Simulation summary

Pt₂CuAl₆ [I4/mmm, no. 139], -0.75% (001) biaxial strain / MACE-MPA-0 (machine-learned potential) / lowest zone-center optical phonon frequency (negative if imaginary) 84.50 1/cm
CdI2-type platinum(IV) selenide / DFT (LDA) / lowest zone-center optical phonon frequency (negative if imaginary) 169.9 1/cm